{"compound": "Hf2ZrAl", "space_group": "P4/mmm", "method": "r2SCAN", "ρ(300 K) [μΩ cm]": 38.2}
{"compound": "tetragonal ScHfZnSn", "space_group": "P4mm, no. 99", "method": "PBEsol", "ρ(300 K) [μΩ cm]": 69.7}